DFT results

Calculations on a surface Al atom (bonded to 3 N; 2.8 Å below the adsorbate-free surface's top heavy atom) beside intact adsorbed BF3 on bare AlN(10-10) (coverage 1.08 per nm²) with HSE06 ΔSCF on r2SCAN+rVV10 geometries (remark: its lab check passed, but had no case like this; its calibration, in a metal, may not carry over; at best metastable, as a reacted form is lower; a bond of the surface opens) yield an Al 2p3/2 BE (vs. E_vac of the adsorbate-free surface, one-point calibration to experiment) of 78.55 eV. With PBEsol ΔSCF on r2SCAN+rVV10 geometries, we obtain for a surface Al atom (bonded to 9 Al, and to O of the adsorbate; 0.2 Å above the adsorbate-free surface's top heavy atom) beside the adsorbed product of the step AlMe2(OiPr) → AlMe(OiPr)* + Me* on pristine aluminum (111) substrate (surface coverage 0.91 nm⁻²) (remark: its lab check passed, but had no case like this; the product may have lower forms) an Al 2p3/2 binding energy (referenced to the Fermi level, calibrated to one measured line) of 73.15 eV and a ΔEB(Al 2p3/2) relative to the substrate line of 0.51 eV. Calculations on a surface Al atom (bonded to 2 F and 3 O; 1.1 Å below the adsorbate-free surface's top heavy atom) beside reacted CH2 (turned into CH2F (with F from the slab, on Al)) on Al2O3(0001) (α phase, fluorinated, bridging F: 15.3 nm⁻²) (surface coverage 0.73 nm⁻²) with r2SCAN ΔSCF on r2SCAN+rVV10 geometries (remark: its lab check passed, but had no case like this; its calibration, in a metal, may not carry over; other products may be lower) yield an Al 2p3/2 BE (vs. E_vac of the adsorbate-free surface, one-point calibration to experiment) of 81.83 eV. Calculations on an Al atom (in C3H7AlO; bonded to O, and to 3 O of the surface) of the adsorbed product of the step O-H* + O-AlMe(OiPr)* → (O)2Al(OiPr)* + CH4 (earlier: AlMe2(OiPr) monomer binds at O-H and loses Me as CH4) on hydroxylated monoclinic HfO2(-111) surface (2.3 terminal OH/nm², 2.3 bridging OH/nm²) (surface coverage 0.76 nm⁻²) with r2SCAN ΔSCF on r2SCAN+rVV10 geometries (remark: its lab check passed, but had no case like this; its calibration, in a metal, may not carry over; the product may have lower forms) yield an Al 2p3/2 BE (vs. E_vac of the adsorbate-free surface, one-point calibration to experiment) of 78.68 eV.